crystal, system, theory, workfunction [eV]
LaTe3 (lanthanum tritelluride), ultrathin sheet, DFT-LDA, 5.64